Calculated properties

According to r2SCAN meta-GGA, a Si dangling bond (backed by three Si, a centre of the Pb family) with added H near the interface of model 3 of the SiO<sub>2</sub>/Si(001) interface (0.9 angstroms inside the silicon from interface 1) (remark: one site in one model; a lower structure may be missing; the same calculation in HSE06 missed its lab check) has an energy released on binding a free H atom, with the defect in charge state 0 both before and after of 3.44 eV, a hydrogen binding energy referenced to the free atom for a Fermi level at the silicon valence band edge (positive when bound) of 3.44 eV, a H binding energy with respect to the isolated atom, Fermi energy at the centre of the Si band gap (positive if binding is favourable) of 3.44 eV and a binding energy E<sub>b</sub> with respect to a free H atom (E<sub>F</sub> at the Si CBM, E<sub>b</sub> > 0 if bound) of 3.28 eV.
According to r2SCAN meta-GGA, the hydrogen-decorated oxygen vacancy close to the a-Al<sub>2</sub>O<sub>3</sub>/bixbyite-In<sub>2</sub>O<sub>3</sub>(001) interface (4.7 Å inside the bixbyite In<sub>2</sub>O<sub>3</sub> layer, measured from interface 1) (remark: one site in one model; the passivant doesn't stay bonded at the defect; its depth differs with its charge; not checked against measurements) has a H binding energy E<sub>b</sub> (vs. free atom, E<sub>F</sub> at the bixbyite In<sub>2</sub>O<sub>3</sub> VBM, positive = bound) of 3.83 eV and an energy released on binding a free H atom with the Fermi level in the middle of the band gap of bixbyite In<sub>2</sub>O<sub>3</sub> of 2.99 eV.